{"compound": "breaking of the Si-N bond by F⁻(aq) in silicon nitride modeled as the cluster Si(NH2)2(OH)-NHSiH3", "system": "associative pathway, 4 additional explicit waters, etchant concentration 1 mol/L", "method": "ωB97M-V/C-PCM//B3LYP-D4", "remark": "this method missed its lab check", "Gibbs energy of the reactant complex relative to the separated reactants (25 °C) [kJ/mol]": 15.6, "Gibbs energy of the first transition state relative to the separated reactants (Si-F forms, 25 °C) [kJ/mol]": 54.1, "Gibbs energy of the first intermediate relative to the separated reactants (adduct, 25 °C) [kJ/mol]": 28.5, "Gibbs energy of the second transition state relative to the separated reactants (H transfer, 25 °C) [kJ/mol]": 66.9, "Gibbs energy of the second intermediate relative to the separated reactants (adduct, 25 °C) [kJ/mol]": 59.3, "Gibbs energy of the product complex relative to the separated reactants (25 °C) [kJ/mol]": 12.6}
{"compound": "aqueous hydrolysis of the Si-O bond of SiF2-O in the ring SiF2O(SiH2O) (a cluster model of strained SiO2), assisted by H3PO4", "system": "associative pathway, 3 additional explicit waters, etchant concentration 1 mol/L", "method": "r²SCAN-D4/SMD//B3LYP-D4", "remark": "this method missed its lab check", "Gibbs energy of the reactant complex relative to the separated reactants (25 °C) [kJ/mol]": 25.0, "Gibbs energy of the intermediate relative to the separated reactants (adduct, 25 °C) [kJ/mol]": -40.5, "Gibbs energy of the product complex relative to the separated reactants (25 °C) [kJ/mol]": -115.7}
{"compound": "aqueous cleavage of the Si-Sb bond of SiH2(OH)-SbH2 (a cluster model of antimony-doped silicon) by HF with H3O⁺", "system": "associative mechanism, 3 additional explicit waters, preformed etchant complex at 1 mol/L", "method": "r²SCAN-D4/SMD//B3LYP-D4", "remark": "this method missed its lab check", "Gibbs energy of the reactant complex relative to the separated reactants (25 °C) [kJ/mol]": 17.8, "Gibbs energy of the first transition state relative to the separated reactants (Si-F forms and H transfer, 25 °C) [kJ/mol]": 68.0, "Gibbs energy of the intermediate relative to the separated reactants (adduct, 25 °C) [kJ/mol]": 62.6, "Gibbs energy of the second transition state relative to the separated reactants (Si-Sb breaks and H transfer, 25 °C) [kJ/mol]": 78.3, "Gibbs energy of the product complex relative to the separated reactants (25 °C) [kJ/mol]": -63.5}
{"compound": "the aqueous cleavage of the Si-Si bond of Si(SiH3)F2-SiH3 (a cluster model of silicon) by water", "system": "2 further explicit waters, in pure water, associative path", "method": "ωB97M-V/C-PCM//B3LYP-D4", "remark": "this method missed its lab check", "Gibbs energy of the reactant complex relative to the separated reactants (25 °C) [kJ/mol]": 19.7, "Gibbs energy of the first transition state relative to the separated reactants (Si-O forms and H transfer, 25 °C) [kJ/mol]": 68.6, "Gibbs energy of the intermediate relative to the separated reactants (adduct, 25 °C) [kJ/mol]": 45.3, "Gibbs energy of the second transition state relative to the separated reactants (Si-Si breaks and 2 H transfers, 25 °C) [kJ/mol]": 104.5, "Gibbs energy of the product complex relative to the separated reactants (25 °C) [kJ/mol]": -105.8}